Calculated properties

Compound & Space group & Case & Functional & Remark & Result \\
\hline
willemite-II Si$_3$N$_4$ & I$\bar{4}$3d & substitutional carbon on the nitrogen site (CN), 12.5% C-doped & PBE0 & doubtful & net spin moment of the cell 0.333 μB; largest spin moment on one atom 0.138 μB \\
Li4GeSiS6 & Cm & neutral Li vacancy (site 1 of 2), 36-atom cell & DFT-PBE & - & net spin moment of the cell 1 μB; largest spin moment on one atom 0.208 μB \\
GeSi11 & Cm & neutral Si vacancy (site 11 of 11), 36-atom cell & LAK & doubtful: the moment doesn't fit the electron count, so bands are partly filled on this k-mesh & net spin moment of the cell 0.500 μB; largest spin moment on one atom 0.193 μB \\
BiAgCs$_2$F$_6$ & Fm$\bar{3}$m & substitutional lead on the silver site (PbAg), 1 out of 4 & DFT-PBEsol & doubtful & net spin moment of the cell 0.246 μB; largest spin moment on one atom 0.024 μB \\
BiSbSeTe$_2$ & P$\bar{1}$ & neutral antimony vacancy (VSb), 30-atom host supercell & DFT-HSE06 & doubtful & net spin moment of the cell 1 μB \\
SrCeO3 & P3m1 & Sc substituting for Sr, 1 in 6 & r²SCAN+D3(BJ) & doubtful: the moment doesn't fit the electron count, so bands are partly filled on this k-mesh & net spin moment of the cell 0.830 μB; largest spin moment on one atom 0.293 μB \\
ZnCd$_3$S$_2$Se$_2$ & P1 & neutral cadmium vacancy (VCd) (next to 2 S and 2 Se), 32-atom host supercell & DFT-r2SCAN & doubtful: the moment doesn't fit the electron count, so bands are partly filled on this k-mesh & net spin moment of the cell 1.181 μB; largest spin moment on one atom 0.191 μB \\
AlGaO$_3$ & Cm & substitutional nitrogen on the oxygen site (NO) (next to 3 Ga), 8.33% N-doped & DFT-PBEsol & - & net spin moment of the cell 0.999 μB; largest spin moment on one atom 0.547 μB \\
AlGa$_2$P$_3$ & Cm & neutral gallium vacancy (VGa), 30-atom host supercell & DFT-r2SCAN & - & net spin moment of the cell 3.001 μB; largest spin moment on one atom 0.289 μB \\
AgMnPO4 & P-1 & Si substituting for P (site 1 of 2), 1 in 4 & DFT-r2SCAN & - & net spin moment of the cell 19 μB; largest spin moment on one atom 4.466 μB \\
ZnMg$_2$O$_3$ & P$\bar{3}$m1 & neutral zinc vacancy (VZn), 24-atom host supercell & DFT (LDA) & - & net spin moment of the cell 1.99 μB; largest spin moment on one atom 0.209 μB \\
ordered Mg$_{0.4}$Zn$_{0.6}$Te & Cm & substitutional silver on the zinc site (AgZn) (site 3 of 3), 1 out of 9 & DFT-r2SCAN & doubtful & net spin moment of the cell 0.333 μB; largest spin moment on one atom 0.034 μB \\